First-principles data

1. Ga replacing Si near the interface of SiO<sub>2</sub> on the polar GaN surfaces, 1.3 Å deep in a-SiO<sub>2</sub> on N-face GaN (000-1), interface 2, 1 N + 3 O neighbours: r2SCAN meta-GGA (remark: one site in one model; a metastable level in HSE06; the same calculation in HSE06 missed its lab check) ε(0/-1) − E<sub>VBM</sub>, GaN 0.24 eV
2. Ga replacing Si near the interface of Si<sub>3</sub>N<sub>4</sub> on the polar GaN surfaces, depth 1.7 Å in a-Si<sub>3</sub>N<sub>4</sub> from interface 1 with the Ga face (0001) of GaN, site with 4 N neighbours: TASK (remark: one site in one model; one charge is only metastable; the glass itself may hold the carrier; the same calculation in HSE06 missed its lab check) ε(0/-1) − E<sub>VBM</sub>, GaN 0.14 eV
3. interstitial H near the Al<sub>2</sub>SiO<sub>5</sub>/GaN(0001) interface, 2.5 Å into the amorphous Al2SiO5 from interface 1, the Ga face, (0001), of GaN against Al2SiO5, bonded to 1 O at charge +1, bonded to 1 Al + 1 Si at charge -1: r2SCAN meta-GGA (remark: one site in one model; one charge is only metastable; includes a wider rearrangement of the stack; the same calculation in HSE06 missed its lab check) ε(+1/-1) − E<sub>VBM</sub>, GaN 2.57 eV
4. F on N's site with added H near the interface of Al2O3 on GaN(0001), 0.4 Å into the GaN from its (0001) gallium-face interface with Al<sub>2</sub>O<sub>3</sub> (interface 1): r2SCAN meta-GGA (remark: one site in one model; a metastable level in HSE06; includes a wider rearrangement of the stack; the same calculation in HSE06 missed its lab check) ε(0/-1) − E<sub>VBM</sub>, GaN 1.99 eV
5. an N vacancy near the interface of pseudomorphic Al0.5Ga0.5N on GaN(0001), 1.6 Å into the GaN from interface 1, the Ga face, (0001), of GaN against Al0.5Ga0.5N, at a site bonded to 4 Ga: r2SCAN meta-GGA (remark: one site in one model; one charge is only metastable; the same calculation in HSE06 missed its lab check) ε(+3/+2) − E<sub>VBM</sub>, GaN -0.11 eV, ε(+3/+1) − E<sub>VBM</sub>, GaN -0.12 eV, ε(+2/+1) − E<sub>VBM</sub>, GaN -0.13 eV, ε(+1/0) − E<sub>VBM</sub>, GaN 2.44 eV, ε(0/-1) − E<sub>VBM</sub>, GaN 2.60 eV